- MoSe3 (P2, No. 3): r2SCAN+rVV10 formation energy from the elements -0.54 eV/atom
- AlLaCa3As4 (P-43n, No. 218): r2SCAN formation energy from the elements -1.35 eV/atom
- WSb2Se5 (P-1, No. 2): r2SCAN+rVV10 formation energy from the elements -0.37 eV/atom
- Pd3InSi4 (P21/m): r2SCAN formation energy from the elements -0.32 eV/atom
- ScMoO3 (P-1): HSE06 formation energy from the elements -2.65 eV/atom
- InCoTeO5 (P21/c, No. 14): r2SCAN+U+rVV10 formation energy from the elements -1.46 eV/atom
- NbRbO3 (P4mm, No. 99): r2SCAN formation energy from the elements -2.71 eV/atom
- Zn3InN3 (P-4m2): r2SCAN formation energy from the elements -0.04 eV/atom
- TaCrScO7 (P1, No. 1): r2SCAN+rVV10 formation energy from the elements -2.73 eV/atom
- Mn2NiCuBa2N3 (Immm, No. 71): r2SCAN formation energy from the elements -0.39 eV/atom
- Cr5Ge3C (P63/mcm): r2SCAN formation energy from the elements 0.04 eV/atom
- Co4Ba3NaN4 (Pma2, No. 28): r2SCAN formation energy from the elements -0.40 eV/atom
- GeMo2O7 (Cmmm, No. 65): r2SCAN+rVV10 formation energy from the elements -1.80 eV/atom
- MnCoNi2Be2 (P4mm): r2SCAN formation energy from the elements -0.31 eV/atom
- RuNbO5 (Cc): r2SCAN+rVV10 formation energy from the elements -1.97 eV/atom
- NbTi3O8 (P2/m, No. 10): r2SCAN formation energy from the elements -3.18 eV/atom